Simulation summary

LaIrSb2 (P4/nmm) by HSE06 → mean atomic volume 24.6 Å³/atom
trigonal Pd2In3 (P-3m1), +2.4% uniaxial strain along [0001] by r2SCAN+SOC → DOS within ~0.2 eV of E_F 0.272 states/eV per atom, applied uniaxial stress (σ > 0 for tension) 3.133 GPa
C54 TiGe2 (Fddd) by PBEsol → lowest optical-branch frequency at the BZ center (negative for an imaginary mode) 95.91 cm^-1
tetragonal NaLiAl2Te4 (I-4) by HSE06 → E_form -0.83 eV atom⁻¹